DFT results

According to harmonic transition-state theory on RPBE//rev-vdW-DF2, the reaction Hf(N(CH3)2)2Cp(NH)* → Hf(N(CH3)2)2(Cp)* + NH* on Hf/N-terminated HfN(100) (remark: the barrier may be far too high, as the path may not begin at the reactant's lowest pose; only an estimate, as no saddle converged) has a base-10 logarithm of the forward reaction rate constant in s⁻¹ at 200 °C of -5.5, a base-10 logarithm of the forward reaction rate constant in s⁻¹ at 300 °C of -2.2, a base-10 logarithm of the forward reaction rate constant in s⁻¹ at 400 °C of 0.1 and a log10 of the reverse rate constant in s⁻¹ at 300 °C, per site at unit coverages of 6.3.
At the harmonic transition-state theory on r2SCAN+rVV10//rev-vdW-DF2 level, Ru(acac)2(ads) + O(ads) → Ru(acac)(ads) + CH3C(O)2CHC(CH3)O(ads) on Ru(10-11) (acac: acetylacetonate) (remark: the same calculation in rev-vdW-DF2 missed its lab check on barriers; the path may rise further; a much lower path may exist; only an estimate, as no saddle converged) shows a log10(k_f/s⁻¹) at 200 °C, per site at unit coverages of -13.5, a log10(k_f/s⁻¹) at 300 °C, per site at unit coverages of -9.0 and a log10(k_f/s⁻¹) at 400 °C, per site at unit coverages of -5.8.
According to harmonic transition-state theory on rev-vdW-DF2, the reaction Ni(acac)2* → Ni(CH3C(O)CHC(CH2)O)(acac)* + H* on Ni/Si-terminated NiSi(111) precovered with 2.6 H per nm² (1.54 nm² cell, acac: acetylacetonate) (remark: this method missed its lab check on clean surfaces' barriers; may be too fast, as any rise to the separated fragments isn't counted) has a base-10 logarithm of the forward reaction rate constant in s⁻¹ at 200 °C of -0.5, a base-10 logarithm of the forward reaction rate constant in s⁻¹ at 300 °C of 1.6, a base-10 logarithm of the forward reaction rate constant in s⁻¹ at 400 °C of 3.1 and a log₁₀ of the reaction probability per gas-surface collision at 300 °C, without blocking by the layer of 0.0.
According to harmonic transition-state theory on rev-vdW-DF2, CHC* → CH* + C* on the Si/Ti-terminated C54-TiSi2(131) surface (a < b < c) (remark: this method missed its lab check on barriers) has a base-10 logarithm of the forward reaction rate constant in s⁻¹ at 200 °C of -1.7, a base-10 logarithm of the forward reaction rate constant in s⁻¹ at 300 °C of 0.9 and a base-10 logarithm of the forward reaction rate constant in s⁻¹ at 400 °C of 2.7.
At the harmonic transition-state theory on rev-vdW-DF2 level, I atom transfer from adsorbed SiI2OH to the Si-terminated Mo5Si3(110) surface, leaving SiIOH* (remark: this method missed its lab check on barriers) shows a base-10 logarithm of the forward reaction rate constant in s⁻¹ at 200 °C of 9.4, a base-10 logarithm of the forward reaction rate constant in s⁻¹ at 300 °C of 9.9, a base-10 logarithm of the forward reaction rate constant in s⁻¹ at 400 °C of 10.3 and a log10 of the reverse rate constant in s⁻¹ at 300 °C, per site at unit coverages of 1.6.
At the harmonic transition-state theory on rev-vdW-DF2 level, the reaction Ir(MeCp)(cod)* → Ir(cyclo[C(CH2)CHCHCHCH])(cod)* + H* on Ir(211) (cod: 1,5-cyclooctadiene) (remark: this method missed its lab check on barriers; an adsorbate's ring lies on the surface, and has nearly left its metal) shows a base-10 logarithm of the forward reaction rate constant in s⁻¹ at 200 °C of 8.8, a base-10 logarithm of the forward reaction rate constant in s⁻¹ at 300 °C of 9.5, a base-10 logarithm of the forward reaction rate constant in s⁻¹ at 400 °C of 10.0 and a log10 of the reverse rate constant in s⁻¹ at 300 °C, per site at unit coverages of 0.1.
According to harmonic transition-state theory on RPBE//rev-vdW-DF2, NH3* → NH2* + H* on Mo(321) precovered with 14.4 NH/nm² (in-plane cell area 1.11 nm²) (remark: the search may have missed a lower arrangement of the layer) has a base-10 logarithm of the forward reaction rate constant in s⁻¹ at 200 °C of 7.2, a base-10 logarithm of the forward reaction rate constant in s⁻¹ at 300 °C of 8.0, a base-10 logarithm of the forward reaction rate constant in s⁻¹ at 400 °C of 8.7 and a log10 of the reverse rate constant in s⁻¹ at 300 °C, per site at unit coverages of -2.4.
At the harmonic transition-state theory on rev-vdW-DF2 level, the reaction CHNH2* → NH2* + CH* on Al-terminated D023-ZrAl3(110) (remark: this method missed its lab check on barriers) shows a base-10 logarithm of the forward reaction rate constant in s⁻¹ at 200 °C of 6.6, a base-10 logarithm of the forward reaction rate constant in s⁻¹ at 300 °C of 7.8, a base-10 logarithm of the forward reaction rate constant in s⁻¹ at 400 °C of 8.7 and a log10 of the reverse rate constant in s⁻¹ at 300 °C, per site at unit coverages of -8.0.
At the harmonic transition-state theory on rev-vdW-DF2 level, the elementary step Al(CH3)2ClI* → Al(CH3)2Cl* + I* on the Al/Cu-terminated θ-CuAl2(101) surface (remark: this method missed its lab check on barriers) shows a base-10 logarithm of the forward reaction rate constant in s⁻¹ at 200 °C of 9.7, a base-10 logarithm of the forward reaction rate constant in s⁻¹ at 300 °C of 10.3, a base-10 logarithm of the forward reaction rate constant in s⁻¹ at 400 °C of 10.7 and a log10 of the reverse rate constant in s⁻¹ at 300 °C, per site at unit coverages of 5.7.
According to harmonic transition-state theory on rev-vdW-DF2, the reaction Co(EtCp)2* → Co(cyclo[C(CHCH3)CHCHCHCH])(EtCp)* + H* on Si-terminated CoSi2(111) precovered with 6.1 Co per nm² (in-plane cell area 1.49 nm²) (remark: this method missed its lab check on clean surfaces' barriers; may be too fast, as any rise to the separated fragments isn't counted) has a base-10 logarithm of the forward reaction rate constant in s⁻¹ at 200 °C of 9.5, a base-10 logarithm of the forward reaction rate constant in s⁻¹ at 300 °C of 10.1, a base-10 logarithm of the forward reaction rate constant in s⁻¹ at 400 °C of 10.5 and a log10 of the reaction probability per incident gas molecule at 300 °C of 0.0.
At the harmonic transition-state theory on optB88-vdW//rev-vdW-DF2 level, SiCl4* → SiCl3* + Cl* on the Si-terminated tetragonal WSi2(112) surface with 4.0 N(CH3)2/nm² preadsorbed (in-plane cell area 1.24 nm²) (remark: the same calculation in rev-vdW-DF2 missed its lab check on clean surfaces' barriers; the barrier may be too low, as DFT didn't follow the whole path; may be too fast, as any rise to the separated fragments isn't counted) shows a base-10 logarithm of the forward reaction rate constant in s⁻¹ at 200 °C of 5.0, a base-10 logarithm of the forward reaction rate constant in s⁻¹ at 300 °C of 6.5, a base-10 logarithm of the forward reaction rate constant in s⁻¹ at 400 °C of 7.5 and a log₁₀ of the reaction probability per gas-surface collision at 300 °C, without blocking by the layer of -5.2.
According to harmonic transition-state theory on RPBE//rev-vdW-DF2, detachment of the C(CH2)CHCHCHCH ring from Rh(cyclo[C(CH2)CHCHCHCH])* on Rh(100), with both the ring and Rh remaining adsorbed (remark: an adsorbate's ring lies on the surface, and has nearly left its metal) has a base-10 logarithm of the forward reaction rate constant in s⁻¹ at 200 °C of 4.5, a base-10 logarithm of the forward reaction rate constant in s⁻¹ at 300 °C of 5.9 and a base-10 logarithm of the forward reaction rate constant in s⁻¹ at 400 °C of 6.9.